Simulation summary

Ti₂GaAl (P4/mmm), (110) surface plane, 8.0 Å film by PET-OMat-S (machine-learned potential) => surface energy 1.5 J/m²
MoSi2-type FeAl₂, (100) surface plane, 7.4 Å film by PBEsol (remark: doubtful) => surface energy 2.8 J/m²
rutile titanium dioxide (P4₂/mnm), (101) surface plane, 9.9 Å film by PBEsol => surface energy 1.1 J/m² [experiment: TiO2 (rutile, P42/mnm): mean surface energy 2.2 J/m² (surface enthalpy)]
CaC2-type lanthanum dicarbide, (110) surface plane, 11.2 Å film by PET-OMAD-S (machine-learned potential) => surface energy 0.3 J/m²
CsSrBr₃ (cesium strontium bromide) (Pnma), (001) surface plane, 8.1 Å film by PBEsol => surface energy 0.2 J/m²
Ga₅As₂Sb₃ (R3m), (112̄0) surface plane, 4.2 Å film by MACE-MPA-0 (machine-learned potential) => surface energy 0.4 J/m²
CuO (cupric oxide) (P4₂/mmc), (101) surface plane, 5.1 Å film by LDA (remark: doubtful: it includes the strain energy of another functional's geometry) => surface energy 0.9 J/m²
δ-dinickel silicide, (100) surface plane, 9.8 Å film by PET-OMat-S (machine-learned potential) => surface energy 1.8 J/m²
wurtzite copper(I) chloride, (112̄0) surface plane, 5.7 Å film by PBE => surface energy -0.1 J/m²
Ni₃Te₂ (P2₁/m), (010) surface plane, 7.5 Å film by r2SCAN (remark: doubtful: it includes the strain energy of another functional's geometry) => surface energy 0.9 J/m²
BaSe2 (C2/c), (010) surface, 12.0 Å film by r2SCAN => surface energy 0.6 J/m²
HfTiO₄ (hafnium titanate) (C2/m), (100) surface plane, 10.1 Å film by RPBE (remark: doubtful: it includes the strain energy of another functional's geometry) => surface energy 0.8 J/m²
Mg₂ZnO₃ (Immm), (010) surface plane, 8.6 Å film by SevenNet-l3i5 (machine-learned potential) => surface energy 0.7 J/m²
Cd₃SSe₂ (Imm2), (010) surface plane, 6.4 Å film by Stillinger-Weber (force field) => surface energy 0.8 J/m²
CGeSi₄ (Imm2), (010) surface plane, 3.6 Å film by PET-OMat-S (machine-learned potential) => surface energy 0.9 J/m²
TaNbP₄ (Cm), (010) surface plane, 9.9 Å film by PET-OMat-S (machine-learned potential) => surface energy 1.7 J/m²